Co growth on the Co(0001) surface by thermal ALD with Co(acac)2/O2/NH3 cycles, doses: 10 Pa for 2 s then 100 Pa for 10 s then 100 Pa for 10 s, with 5 s purges, acac: acetylacetonate by a mean-field microkinetic model on r²SCAN+rVV10//rev-vdW-DF2 (worse than guessing on published processes) (remark: this model missed its lab check; the model has no sink for the precursor's carbon, so any that stays limits growth; no sign that the precursor is stable; the precursor may be bound too weakly, as this method favours another spin; saturation is unsure, as dense layers rebuild the surface) -> maximum deposition temperature within the ALD window, scanned from 50 to 400 °C 400 °C
thermal ALD of Pt on Pt(111) from Pt(MeCp)(CH3)3, then O2, then CH3OH, doses: 10 Pa for 2 s then 100 Pa for 10 s then 100 Pa for 10 s, with 5 s purges by a mean-field microkinetic model on rev-vdW-DF2 (worse than guessing on published processes) (remark: this model missed its lab check; depends on steps whose barriers are unknown; the model has no sink for the precursor's carbon, so any that stays limits growth; no sign that the precursor is stable; the precursor may go on decomposing, so the real window may end far lower; the film may be impure) -> maximum deposition temperature within the ALD window, scanned from 50 to 400 °C 400 °C